tetragonal MgPt2In in No. 123
functional: r²SCAN
DOS(EF): 0.23 per eV per atom

Y8C3OS4 in R-3m
functional: r²SCAN
DOS(EF): 0.21 per eV per atom

cubic antiperovskite Ni3ZnN
functional: r²SCAN
DOS(EF): 0.48 per eV per atom

orthorhombic NbNi2Pd3 in No. 65
functional: r²SCAN
DOS(EF): 0.73 per eV per atom